Calculated properties

Formula & Symmetry & System & Functional & Remark & Oxygen-17 hyperfine interaction tensor eigenvalue closest to zero [MHz] & Intermediate-magnitude principal value of the ¹⁷O hyperfine tensor [MHz] & ¹⁷O A-tensor eigenvalue of largest magnitude [MHz] & Core-polarization contribution to the ¹⁷O isotropic hyperfine coupling constant [MHz] \\
\hline
monoclinic HfO2 & - & C–Zr complex (C_O–Zr_Hf), charge -1, spin 1/2, on the O site with 4 Hf at a mean 2.20 Å, about C1 symmetry, nucleus: O with 3 Hf at 2.12 to 2.28 Å and 1 Zr at 2.29 Å, 2.69 Å from the atom with the most spin & HSE06 & this charge is never the stable one & -11.6 & -11.8 & -26.8 & 3.77 \\
alpha-Al2O3 & #167 & C–Ge complex (C_O–Ge_Al), charge 0, spin 1/2, about C1 symmetry, nucleus: O with 3 Al at 1.87 to 1.99 Å and 1 Ge at 2.03 Å, 2.76 Å from the atom with the most spin & HSE06 & - & -3.53 & -3.79 & -14.1 & 2.43 \\
m-ZrO2 & - & Pt-for-Zr substitution, charge +1, spin 1/2, about C1 symmetry, nucleus: O with 3 Zr at 2.03 to 2.18 Å, 3.01 Å from the atom with the most spin & HSE06 & - & 0.33 & 0.52 & -7.99 & 2.25 \\